We ran PBE on HgCdZnTe3 (P3m1) and found that its volume is 34.2 Å³ per atom.